First-principles data

Crystal  Space group  System  Functional  Result
Ti2Ta2NbVSi12  C2  -  DFT (PBEsol)  density of states within about 0.4 eV of the Fermi level 0.297 states/eV per atom; energy of mixing from TiTaVSi6 and TiTaNbSi6 in the P2 structure 1.575 meV/atom
RuNi2AgAl4  P4/mmm  neutral Ag vacancy, 32-atom cell  DFT-LDA  density of states within about 0.4 eV of the Fermi level 0.446 states/eV per atom